Calculated properties

mullite-type PbAlO(BO3), (101) slab by DFT-r2SCAN → γ_surf 0.8 J m-2
LaSnBi(131) surface in Cmcm by r²SCAN+rVV10 → γ_surf 0.9 J m-2
SiB3 in Imma, (120) surface by DFT-r2SCAN → γ_surf 2.1 J m-2
MnFe4(101) surface in Fmmm by DFT-r2SCAN → γ_surf 2.1 J m-2
Na4LiF5 in Immm, (011) surface by DFT-r2SCAN → γ_surf 0.5 J m-2
K2HgGeSe4(312) surface in I-42m by DFT-r2SCAN → γ_surf 0.3 J m-2
Fe3Co4Al(113) surface in P4/mmm by DFT-r2SCAN → γ_surf 2.8 J m-2
Y4RuGa12(211) surface in Im-3m by DFT-r2SCAN → γ_surf 1.3 J m-2
Mn3Fe5(201) surface in Cmmm by DFT-r2SCAN → γ_surf 2.3 J m-2
BaB4S7 in Pmn21, (101) surface by DFT-r2SCAN (remark: may be polar) → γ_surf 0.5 J m-2
Ti8C5 in R-3m, (01-15) surface by DFT-r2SCAN → γ_surf 2.5 J m-2
orthorhombic indium vanadate(010) surface by DFT-r2SCAN → γ_surf 0.9 J m-2
Cd2Si2AsP3(101) surface in C2 by DFT-r2SCAN → γ_surf 0.8 J m-2
perovskite CaTcO3(001) surface by DFT-r2SCAN → γ_surf 1.6 J m-2
CrIr3 in Pm-3m, (211) surface by DFT-r2SCAN → γ_surf 3.1 J m-2
Sc6Co2Ge(101) surface in Immm, nonmagnetic calculation by DFT-r2SCAN → γ_surf 1.4 J m-2
KZrS2F(10-1) surface in P2_1/m by r²SCAN+rVV10 → γ_surf 0.4 J m-2
CaCrF5(100) surface in C2/c by r²SCAN+U → γ_surf 0.7 J m-2
Si3Te2Se(0001) surface in P-3m1 by r²SCAN+rVV10 → γ_surf 0.4 J m-2
Ni4GeB in P21/m, (210) surface, no spin by DFT-r2SCAN → γ_surf 1.7 J m-2
NbNi2Se3(10-1) surface in P2_1/m, nonmagnetic calculation by DFT-r2SCAN → γ_surf 0.1 J m-2
K2LiRuH6(10-10) surface in P-3m1 by DFT-r2SCAN → γ_surf 0.2 J m-2
Th3Bi2N2(001) surface in I4/mmm by DFT-r2SCAN → γ_surf 1.1 J m-2
InAsTe3 in Cmc21, (010) surface by r²SCAN+rVV10 → γ_surf 0.1 J m-2
Rb2Pb2O3(310) surface in I2_13 by DFT-r2SCAN → γ_surf 0.4 J m-2
Zr2Ni3Ga5(010) surface in Cmc2_1, nonmagnetic calculation by DFT-r2SCAN → γ_surf 1.5 J m-2
Li4PdAl3 in P-4m2, (001) surface by DFT-r2SCAN → γ_surf 1.0 J m-2
Gd2Mo2O7 in Fd-3m, (331) surface by DFT-r2SCAN → γ_surf 1.4 J m-2
Mg4Rh7P6(100) surface in Im-3m by DFT-r2SCAN → γ_surf 1.6 J m-2
Al3BC3(20-21) surface in P6_3/mmc by DFT-r2SCAN (remark: may be polar) → γ_surf 2.0 J m-2
perovskite calcium ferrate(IV) in Pnma, (10-1) slab by DFT-r2SCAN → γ_surf 1.3 J m-2
Na2Zn2O3(111) surface in P4_32_12 by DFT-r2SCAN → γ_surf 0.8 J m-2